Calculated properties

Task: estimate the r2SCAN+rVV10 result for P63/mcm Ti5Si3(10-10) on Pbca HfO2(010) (remark: this method failed a lab check: work of separation).
Answer: work of separation 2.61 J/m²

Q: What does r2SCAN+rVV10 with HSE06 band edges give for Bi2TeO6(010) (Cmce) with a PdS2(001) (Pbca) overlayer?
A: The valence offset (film less substrate) is 2.12 eV and the conduction offset (film less substrate) is 0.06 eV.

Task: estimate the r2SCAN+rVV10 with HSE06 band edges result for a Ni(110) (Fm-3m)/MoTe2(0001) (P63/mmc) stack (remark: this method failed a lab check: a barrier's change between two metals on one substrate).
Answer: electron barrier 0.46 eV and hole barrier 0.75 eV
Experiment gives Ni on MoTe2 a Schottky barrier for electrons of 100 meV (exfoliated channel, flat-band condition, thermionic emission) and a Schottky barrier for holes of 0.47 eV (9 nm thick flake, FET transfer characteristics).

Q: What does r2SCAN+rVV10 give for ZrIr3(111) (Pm-3m)/BiNbO4(010) (Pnna)?
A: The shortest distance across is 2.00 Å and the interface dipole is 1.22 eV.

Q: What does r2SCAN+rVV10 give for P63/mmc MnBi(10-10) on P-6m2 WN(10-10)?
A: The work of separation is 0.48 J/m², the shortest distance across is 3.11 Å and the contact potential is -0.69 eV.

Task: estimate the r2SCAN result for CoIn in contact with a-ZrO2 (remark: a learned potential made the glass; this method failed a lab check: effective work function on HfO₂).
Answer: effective work function 4.019 eV

Q: What does r2SCAN+rVV10 with HSE06 band edges give for AlP(110) (F-43m) with a RbPrSe2(10-14) (R-3m) overlayer (remark: 4f levels left out)?
A: The valence offset (film less substrate) is 0.21 eV and the conduction offset (film less substrate) is 0.45 eV.

Q: What does r2SCAN+rVV10 give for I-42d ZnSnAs2(110) on F-43m CdSe(110)?
A: The work of separation is 1.16 J/m², the shortest distance across is 2.48 Å and the interface dipole is -0.11 eV.